DFT results

According to DFT-r2SCAN, ZrVMoGe2 [Pmc21] has a ΔE_f of -0.39 eV/atom. At the r2SCAN+rVV10 level, a Ge_Ni center in perovskite NiLaO3 [R-3c] (1 of 8 replaced) shows a N(E) within ~0.4 eV of E_F of 0.241 states/eV per atom. According to optB88-vdW, monoclinic SrPd intermetallic [P2_1/m] has a N(E) within ~0.4 eV of E_F of 0.335 states/eV per atom. At the DFT (LDA) level, an Al_Sn center (next to 3 Si and 1 Sn) in trigonal Sn5Ge7Si4 [P3m1] (1 of 15 replaced) (remark: doubtful) shows a net μ_spin per cell of 0.004 μ_B and a largest on-site spin moment of 0.000 μ_B. At the r2SCAN-L level, a (0001)-cut slab of AcAt3 (about 12 Å thick, with bromine in place of the outermost astatine) shows a calculated minimum vertical band gap of 2.554 eV. According to DD-r2SCANH, trigonal Mg6Se2STe3 [P31m] has a calculated E_g of 3.26 eV. At the DFT-r2SCAN level, trigonal MnRhP (manganese rhodium phosphide) [P31m] shows a N(E) within ~0.4 eV of E_F of 0.432 states/eV per atom, a spin polarisation in the vicinity of the Fermi level of -34.74 % and a largest on-site spin moment of 3.636 μ_B. At the DFT-r2SCAN level, a 2D form of AgBrCl shows a cell parameter a of 3.593 Å, a b-axis lattice constant of 7.471 Å and a distance between the outermost atomic planes of 3.259 Å. At the r2SCAN+D3(BJ) level, a Mo_W center (next to 6 S) in orthorhombic W3NbS6Se2 [Imm2] (1 of 6 replaced) shows a cell parameter a of 3.247 Å, a b-axis lattice constant of 24.83 Å, a c lattice constant of 5.621 Å, an average distance from the dopant site to its 6 nearest neighbors of 2.417 Å and a volume change per atom of -0.080 %. At the DFT-r2SCAN level, cubic Np4S3O [Pm-3m] (remark: doubtful: the cell and its end members may not have kept one structure) shows an enthalpy of mixing ΔH_mix from the Fm-3m end members NpS and NpO of 130.3 meV atom⁻¹. At the DFT-PBEsol level, a Pt_Al^× center (site 4 of 4) in orthorhombic TiWPt2Al4 intermetallic [Pmm2] (32-atom supercell, referenced to the pure elements) shows a formation enthalpy of 0.49 eV. According to DFT-PBEsol, orthorhombic RbAgO2 (rubidium silver oxide) [Cmcm] has a K_0 of 31 GPa. At the r2SCAN+D3(BJ)-ATM level, hexagonal V2CGe [P6_3/mmc] shows a N(E) within ~0.2 eV of E_F of 0.598 states/eV per atom. At the DFT-r2SCAN level, a Zr_Hf center in orthorhombic Hf2Ni2AlSb (hafnium nickel aluminum antimonide) [Fdd2] (1 of 8 replaced) shows a ΔE_sub of -0.19 eV. According to BEEF-vdW, a Sb_Se center (site 2 of 2) in monoclinic niobium(IV) selenide [Cm] (1 of 24 replaced) (remark: doubtful: the cells may differ in a second way, such as a distortion that only some of them made, so their differences needn't come from the stated change) has a N(E) within ~0.4 eV of E_F of 0.684 states/eV per atom. At the DFT-r2SCAN level, the (100) surface of AcZn2VN4 [I-42m] (5.3 Å film) shows a valence band maximum below the vacuum level of 4.75 eV. According to DFT (LDA), the (1 0 0) facet of monoclinic Co2Cu5 intermetallic [C2/m] (thickness t = 4.1 Å) has a N(E) within ~0.2 eV of E_F of 0.790 states/eV per atom, a spin polarisation in the vicinity of the Fermi level of -57.03 % and a largest on-site spin moment of 1.675 μ_B. According to WC, tetragonal Hf8Sn intermetallic [I4/mmm] has a N(E) within ~0.2 eV of E_F of 1.048 states/eV per atom. At the DFT (LDA) level, an In_Ag center (10-fold site) in triclinic SrAg8Ga4 intermetallic [P-1] (1 of 16 replaced) shows a N(E) within ~0.4 eV of E_F of 0.313 states/eV per atom. According to DFT-r2SCAN, the (11-20) surface of CaCu2Al [R-3m] (12.6 Å film) has a surface energy per unit area of 1.30 J/m^2. According to DFT-r2SCAN, ZrV19Mo4Si8 [I-4m2] has a cell parameter a of 9.482 Å and a c lattice constant of 9.523 Å. According to DFT-HSE06, the (0 0 1) facet of tetragonal Zr8Cu intermetallic [I4/mmm] (thickness t = 4.2 Å) (remark: doubtful: it includes the strain energy of another functional's geometry) has a surface energy per unit area of 1.33 J/m^2. At the DFT-r2SCAN level, tetragonal Ti4AgAl5 intermetallic [P4/mmm] shows a cell parameter a of 2.837 Å, a c lattice constant of 19.99 Å, a mass per unit volume of 4.481 g/cm^3, a mean nearest-neighbor separation of 2.818 Å and a shortest interatomic contact of 2.793 Å. According to DFT (LDA), orthorhombic Hg4CdSe3STe [C222_1] (remark: doubtful: it includes the strain energy of another functional's geometry) has an enthalpy of mixing ΔH_mix from the I-4m2 end members CdHg4Se4Te and CdHg4S4Te of 4.644 meV atom⁻¹.